Simulation summary

According to r2SCAN meta-GGA, CaFeRhC2 [I-4m2] has a resistivity times mean free path along worst axis of 44.4 ×10⁻¹⁶ Ω m².

At the r2SCAN meta-GGA level, Mn2Co2GeSi [Pmc21] shows a resistivity times mean free path along worst axis of 45.4 ×10⁻¹⁶ Ω m² and a spin polarisation of current of 98 %.

According to r2SCAN meta-GGA, Rh5Cu2GaB2 [P4/mbm] has a resistivity times mean free path along worst axis of 24.0 ×10⁻¹⁶ Ω m².

At the r2SCAN meta-GGA level, Ti5As2S [Pbam] shows a resistivity times mean free path along worst axis of 27.7 ×10⁻¹⁶ Ω m².

At the r2SCAN meta-GGA level, BiMgTiO5 [P21/c] shows a resistivity times mean free path along worst axis of 489 ×10⁻¹⁶ Ω m².

At the r2SCAN meta-GGA level, Ba3In2Sn2 [C2/m] shows a resistivity times mean free path along worst axis of 82.1 ×10⁻¹⁶ Ω m².

At the r2SCAN meta-GGA level, Ba6Ca5 [Immm] shows a resistivity times mean free path along worst axis of 95.3 ×10⁻¹⁶ Ω m² and a spin polarisation of current of 4 %.

At the r2SCAN meta-GGA level, ZrNb [Pmmn] shows a resistivity times mean free path along worst axis of 15.2 ×10⁻¹⁶ Ω m².

According to r2SCAN meta-GGA, CrMn6GaN2 [P4/mmm] has a resistivity times mean free path along worst axis of 32.9 ×10⁻¹⁶ Ω m² and a spin polarisation of current of 12 %.

At the r2SCAN meta-GGA level, Sc3Zr2 [C2/c] shows a resistivity times mean free path along worst axis of 24.1 ×10⁻¹⁶ Ω m².

At the r2SCAN+rVV10 level, Ca2P [I4/mmm] shows a resistivity times mean free path along worst axis of 567 ×10⁻¹⁶ Ω m².

At the r2SCAN meta-GGA level, Fe2NiAu [P4/mmm] shows a resistivity times mean free path along worst axis of 10.1 ×10⁻¹⁶ Ω m² and a spin polarisation of current of 55 %.

At the r2SCAN meta-GGA level, Ca3MgNi14 [R3m] shows a resistivity times mean free path along worst axis of 22.6 ×10⁻¹⁶ Ω m² and a spin polarisation of current of 16 %.

At the r2SCAN meta-GGA level, Zr3CTe [Cmcm] shows a resistivity times mean free path along worst axis of 52.8 ×10⁻¹⁶ Ω m².

At the r2SCAN meta-GGA level, YAm2O6 [Immm] shows a resistivity times mean free path along worst axis of 37.4 ×10⁻¹⁶ Ω m² and a spin polarisation of current of 100 %.

According to r2SCAN meta-GGA, Sc6SiAs2Se3 [C2/m] has a resistivity times mean free path along worst axis of 22.2 ×10⁻¹⁶ Ω m².